## InGa2PBi2 (I-4m2, no. 119)
r2SCAN+D3(BJ) results
remark: doubtful: it includes the strain energy of another functional's geometry
heat of formation: -0.05 eV atom⁻¹

## Cu2Ni2AsP (P4mm, no. 99)
DFT (r2SCAN) results
heat of formation: -0.19 eV atom⁻¹

## GeO (Pca21, no. 29)
rVV10 results
heat of formation: -1.33 eV atom⁻¹
experiment: GeO (phase not stated): formation enthalpy -262 kJ/mol, or -1.36 eV/atom (298 K)

## Ba2ZrGeO6 (P4/mmm, no. 123)
hybrid DFT (HSE06) results
heat of formation: -2.79 eV atom⁻¹

## BaNi2Sn2O7 (I4/mmm)
MS0 results
remark: not the ground state; doubtful: it includes the strain energy of another functional's geometry
heat of formation: -1.84 eV atom⁻¹

## CdAl4P4Te (R3m, no. 160)
DFT (LDA) results
heat of formation: -0.49 eV atom⁻¹

## Sb2S2Se (R-3m)
DFT (LDA) results
heat of formation: -0.29 eV atom⁻¹

## Au6As2O6SeS (R3, no. 146)
DFT-PBEsol results
heat of formation: -0.25 eV atom⁻¹

## WAl (Pm-3m, no. 221)
hybrid DFT (HSE06) results
remark: doubtful: it includes the strain energy of another functional's geometry
heat of formation: 0.46 eV atom⁻¹

## GaAl2P2Sb (Imm2, no. 44)
vdW-DF-C09 results
remark: doubtful: it includes the strain energy of another functional's geometry
heat of formation: -0.34 eV atom⁻¹

## Nb4B2SnTe (P-6m2, no. 187)
hybrid DFT (HSE06) results
heat of formation: -0.57 eV atom⁻¹

## SrLaPd2As2 (P-3m1, no. 164)
DFT-PBEsol results
heat of formation: -1.13 eV atom⁻¹